First-principles data

According to GGA-PBEsol, tetragonal NbRh3Cd2 in P4/mmm, No. 123 has an elastic stiffness constant C44 of 79.25 GPa, an isotropic Poisson ratio (VRH) of 0.348, a polycrystalline longitudinal sound velocity of 4.861 km s⁻¹, an isotropic aggregate VS of 2.349 km s⁻¹ and a Debye temperature (elastic) of 312.6 K.
According to PET-OMAD-S (machine-learned potential), Ca2MgTe3 in P-3m1 has an elastic stiffness constant C44 of 31.87 GPa, an isotropic Poisson ratio (VRH) of 0.239, a polycrystalline longitudinal sound velocity of 4.130 km s⁻¹, an isotropic aggregate VS of 2.418 km s⁻¹ and a Debye temperature (elastic) of 259.3 K.